rev-vdW-DF2 run on scission of CHNH2* into CNH2* and H* on the (100) face of the δ phase of Ni2Si terminated by Ni (axes b < a < c) (remark: this method missed its lab check) finished: activation barrier relative to the adsorbed reactant = 0.77 eV
DFT (r2SCAN) run on InGaZnO4 (amorphous, low density, 5.53 g/cm³), O atom (bonded to 3 In; 2.82 Å from the defect) at interstitial H (charge +1; as a hydroxyl; nearest metals Zn at 2.3 Å, Zn at 2.4 Å, In at 2.5 Å, Ga at 2.7 Å and Ga at 3.4 Å) (remark: such values missed their lab check; a learned potential made the glass) finished: ¹⁷O quadrupolar coupling constant C_Q = 5.60 MHz, η (EFG) = 0.28
r2SCAN+rVV10 with HSE06 band edges run on 2H-WSe2, As interstitial (As_i) (remark: a lower state may be missing; a further charge may be stable) finished: lowest stable charge state q = -1 e
RPBE//rev-vdW-DF2 run on reaction Ru(acac)3(g) + 19/2 O3(g) → Ru(s) + 9 CO2(g) + 6 CO(g) + 21/2 H2O(g), acac: acetylacetonate (remark: this method missed its lab check, putting depositions too far uphill) finished: electronic energy change of the reaction, ΔE = -66.83 eV, reaction free energy ΔG(T = 200 °C, p_i = 1 bar for each gas) = -77.60 eV, reaction free energy ΔG(T = 300 °C, p_i = 1 bar for each gas) = -79.81 eV, reaction free energy ΔG(T = 400 °C, p_i = 1 bar for each gas) = -81.98 eV
HSE06 on r2SCAN+rVV10 geometries run on Be-doped m-HfO2 (P21/c), 3.12 cat% Be, with 1.56% compensating O vacancies, epitaxially strained to the (111) plane of the polar phase at 0% biaxial strain, in its own lowest-energy orientation, single Hf31BeO63 SQS (remark: not checked against measurements; the monoclinic phase is strongly distorted) finished: calculated energy gap (counting any defect levels) = 5.72 eV
ωB97X-D3(BJ) run on gaseous AlMe(dmae)⁻, singlet, anion of: (2-dimethylaminoethoxo)(methyl)aluminium finished: zero point energy (ZPE) = 4.889 eV
ωB97M-V/SMD//B3LYP-D4 with no outer waters run on [Ru(CH3N5)(OH)2(H2O)3]⁺(aq), octahedral, doublet, ligand bound by 1 ring N, protonated at ring N; ligand, in any protonation state: 5-aminotetrazolate finished: q_IAO(Ru) = 1.28 e, intrinsic atomic orbital charge on the 5-aminotetrazolate ligand = 0.25 e, mean IAO charge of the hydroxo ligands = -0.51 e, mean IAO partial charge on the H₂O ligands = 0.16 e, most positive H atomic charge (IAO) = 0.439 e, spin population on Ru = 0.85
HSE06-D3//r2SCAN+rVV10 run on dried amorphous SiO2 with strained, exposed Si sites, 1.4 free OH/nm² and adsorbed TaCl5, molecularly adsorbed at 0.69 per nm² (remark: the same calculation in r2SCAN+rVV10 missed its lab check; one small patch, and a learned potential made the glass; the surface is metastable, as it has a lower form; at best metastable, as a reacted form is lower in r2SCAN+rVV10; a bond of the surface opens) finished: adsorption energy (negative if bound) = -1.43 eV
DFT (r2SCAN) run on beta-Si3N4, Re-on-Si substitution (Re_Si), net spin moment: 0 μB for charge -3, 1 μB for charge -4 (remark: one charge is never the lowest (negative U); an unsure charge correction; such values missed their lab check) finished: free-to-bound emission linewidth at 0 K (hole capture in charge state -4) = 0.47 eV
collision-limit rate theory on CCSD(T)//ωB97X-D3(BJ) run on protonolysis reaction InCl3(g) + N2H4(g) → In(NH2NH)Cl2(g) + HCl(g) (remark: the same calculation in ωB97M-V missed its lab check on rates; no saddle was found, and the real rate may be far lower; the pair may be trapped as a complex) finished: base-10 logarithm of an upper limit to the limiting high-pressure rate constant k_∞ in cm³ molecule⁻¹ s⁻¹ at 100 °C = -21.6, base-10 logarithm of an upper limit to the limiting high-pressure rate constant k_∞ in cm³ molecule⁻¹ s⁻¹ at 200 °C = -19.0, base-10 logarithm of an upper limit to the limiting high-pressure rate constant k_∞ in cm³ molecule⁻¹ s⁻¹ at 300 °C = -17.3, base-10 logarithm of an upper limit to the limiting high-pressure rate constant k_∞ in cm³ molecule⁻¹ s⁻¹ at 400 °C = -16.1
DFT (r2SCAN) run on CaPtSb (No. 62), r2SCAN-optimized geometry with lattice parameters b < a < c finished: ballistic conductance per unit area across the (111) plane = 0.439 ×10¹⁵ S/m²
r2SCAN+rVV10 on r2SCAN geometries run on MoS2 in the monolayer limit, one impact of a neutral 25 eV Ar atom, incident along the normal, aimed at a point 0.1 Å from the highest Mo atom, on a line that passes 1.77 Å from S at the top and 1.80 Å from S at the top, slab at 0 K, at the moment of the greatest force on the projectile (remark: not checked against measurements; one trajectory, not a mean) finished: E_pot relative to the resting slab plus the isolated projectile = 17.33 eV
LAK on r2SCAN geometries run on amorphous In-Ga-Zn oxide (In:Ga:Zn = 5:1:3), O atom (bonded to 3 In and 1 Zn; 2.67 Å from the defect) at an O vacancy holding two H (charge 0; as two H on metals; the missing O was bonded to 3 In and 1 Zn; nearest metals In at 1.9 Å, In at 2.5 Å, In at 2.5 Å, Zn at 2.6 Å and In at 3.6 Å) (remark: such values missed their lab check; a learned potential made the glass) finished: ¹⁷O quadrupolar coupling constant C_Q = -2.95 MHz
transition-state theory on HSE06-D3(BJ)//r2SCAN+rVV10 run on amorphous Si2N2O with 1.7 NH2, 3.4 OH and 3.4 NH per nm², reaction O-H* + MoCl5 → O-MoCl4* + HCl at a full inhibitor layer of (dimethylamino)trimethylsilane (bound by SiMe3(NMe2) + H* → SiC3H9* + C2H7N; 2.5 per nm²), less one molecule per cell,, 1.18 nm² cell, gas at 10 Pa (remark: not checked against measurements; an unconfirmed saddle; its edge-sharing tetrahedra may be unusually reactive; one patch of a glass that a learned potential made; the slab has a lower form; with estimated vibrations) finished: common logarithm of the rate coefficient for the reverse process (per second) at 400 °C = -2.3, log10 of the reaction probability at 400 °C = -5.4
DFT (r2SCAN) run on S substituting for Co at the coincidence interface of Si-terminated CoSi2(111) with Ru(0001), ground-state site, 1 solute atom / 0.86 nm², 7:13 surface-cell match, in-plane rotation 5.2°, strain in Ru 2% and 2% (remark: an idealized interface, with no sites tried inside the Ru) finished: shortest S-Si distance from the solute = 2.35 Å, Bader charge of the sulfur solute = -1.37 e, site volume of the S solute from Voronoi tessellation = 16.1 Å3
r2SCAN ΔSCF on r2SCAN+rVV10 geometries run on clean C54 TiSi2(001) surface, F atom (bonded to Ti of the surface; one of 3 alike) of reacted hexafluorobutadiene (split into C4F3 (on Si and Ti) and 3 × F (on Ti)), coverage = 0.64/nm2 (remark: its lab check passed, but had no case like this; the thin slab distorts; the surface is metastable, as it has a lower form; other products may be lower) finished: F 1s XPS peak position on a Fermi-referenced binding-energy scale calibrated with one measured line = 683.54 eV